Calculated properties

Within r²SCAN, CoGaGeSc2 (C2/m) is found to have a density of states within about 0.2 eV of the Fermi level of 0.593 states/eV per atom.
Within LDA+SOC, Nb3Sb2 (R-3m) (external pressure of 1 GPa) is found to have a density of states within about 0.2 eV of the Fermi level of 0.686 states/eV per atom.
Within mTASK, CoTa2 (I4/mcm) (uniaxial strain ∥ [110]: +3%) (remark: doubtful: the average over energy may be far from the value at the Fermi level itself, and can even change the other way) is found to have a density of states within about 0.2 eV of the Fermi level of 0.776 states/eV per atom.
Within LAK, Ag3Al4GeLa2 (P-4m2) is found to have a density of states within about 0.2 eV of the Fermi level of 0.369 states/eV per atom.
CrV2WN4 (P-6m2) (+1.5% uniaxial strain along [0001]) was studied in r²SCAN, where its density of states within about 0.2 eV of the Fermi level equals 0.569 states/eV per atom, its energy relative to the unstrained cell equals 4.756 meV/atom and its uniaxial stress, positive in tension equals 11.63 GPa.
Within TASK, NiAs-type SeTi (external pressure of 3 GPa) is found to have a density of states within about 0.2 eV of the Fermi level of 0.567 states/eV per atom and a mean Fermi velocity of 2.501 10⁵ m/s.
AlCd4Hf5 (P4/mmm) (under biaxial strain of +1.5% in the (001) plane) was studied in r²SCAN+SOC, where its density of states within about 0.2 eV of the Fermi level equals 0.856 states/eV per atom.
Within PBEsol+SOC, CrFePt6 (P4/mmm) is found to have a density of states within about 0.2 eV of the Fermi level of 1.225 states/eV per atom, a largest spin moment on one atom of 3.195 μB and a largest orbital moment on one atom, in size of 0.137 μB.
Al5RhTa (P4/mmm) was studied in HSEsol, where its density of states within about 0.2 eV of the Fermi level equals 0.322 states/eV per atom.
Pd5Ti3 (P4/mmm) (uniaxial strain ∥ [100]: -1.2%) was studied in HSE03, where its density of states within about 0.2 eV of the Fermi level equals 0.522 states/eV per atom, its energy relative to the unstrained cell equals 0.306 meV/atom and its uniaxial stress, positive in tension equals -0.555 GPa.
Within GGA-PBEsol, β-MoNi4 (uniaxial strain ∥ [110]: +1.5%) is found to have a density of states within about 0.2 eV of the Fermi level of 1.012 states/eV per atom, an energy relative to the unstrained cell of 1.667 meV/atom and a uniaxial stress, positive in tension of 3.416 GPa.
Within PBEsol+SOC, CrCu2NZn (P4/mmm) (biaxially strained by -4.5% in the (001) plane, cell otherwise fixed) is found to have a density of states within about 0.2 eV of the Fermi level of 0.477 states/eV per atom, a largest spin moment on one atom of 1.065 μB and a largest orbital moment on one atom, in size of 0.010 μB.
Within r²SCAN, In3Ni4SbSn2 (P3m1) (biaxially strained by -3.6% in the (0001) plane, cell otherwise fixed) is found to have a density of states within about 0.2 eV of the Fermi level of 0.333 states/eV per atom, an energy relative to the unstrained cell of 39.24 meV/atom and a mean in-plane stress, positive in tension of -11.44 GPa.
Within optPBE-vdW, Co4TaTi3 (P4/mmm) is found to have a density of states within about 0.2 eV of the Fermi level of 1.186 states/eV per atom.
FeHf2Ga2 (P4/mbm) was studied in r²SCAN, where its density of states within about 0.2 eV of the Fermi level equals 0.569 states/eV per atom, its spin polarisation near the Fermi level equals -23.64 % and its largest spin moment on one atom equals 2.571 μB.
Within GGA-PBEsol, Cl5Hf2O (I4/mmm) (under biaxial strain of +1% in the (001) plane) is found to have a density of states within about 0.2 eV of the Fermi level of 0.321 states/eV per atom, an energy relative to the unstrained cell of 2.435 meV/atom and a mean in-plane stress, positive in tension of 1.517 GPa.
Within r²SCAN, Co2Fe5Ni (R3m) (under biaxial strain of +1.2% in the (0001) plane) is found to have a density of states within about 0.2 eV of the Fermi level of 0.681 states/eV per atom, a spin polarisation near the Fermi level of -59.09 %, a largest spin moment on one atom of 3.028 μB, an energy relative to the unstrained cell of 4.069 meV/atom and a mean in-plane stress, positive in tension of 4.655 GPa.
Within optB88-vdW, L12 TiPd3 (Pm-3m) (-2.4% biaxial strain in the (111) plane) (remark: doubtful: the average over energy may be far from the value at the Fermi level itself, and can even change the other way) is found to have a density of states within about 0.2 eV of the Fermi level of 0.579 states/eV per atom and a mean Fermi velocity of 2.163 10⁵ m/s.
Within HSE06+D3(BJ), HfSTe5Zr2 (Cm) (under biaxial strain of +0.5% in the (001) plane) is found to have a density of states within about 0.2 eV of the Fermi level of 0.100 states/eV per atom.
Within DFT-LDA, Ge (Im-3m) is found to have a density of states within about 0.2 eV of the Fermi level of 0.489 states/eV per atom and a mean Fermi velocity of 15.76 10⁵ m/s.
SnZr2 (P63/mmc) was studied in DFT-LDA, where its density of states within about 0.2 eV of the Fermi level equals 0.498 states/eV per atom.
Co4FeNi5 (P4/mmm) was studied in r²SCAN, where its density of states within about 0.2 eV of the Fermi level equals 0.887 states/eV per atom, its spin polarisation near the Fermi level equals -70.36 % and its largest spin moment on one atom equals 3.104 μB.
Pt7Ti (I4/mmm) was studied in GGA-PBEsol, where its density of states within about 0.2 eV of the Fermi level equals 0.928 states/eV per atom.
Sr2TiIrO6 (C2/m) was studied in r²SCAN, where its density of states within about 0.2 eV of the Fermi level equals 0.443 states/eV per atom.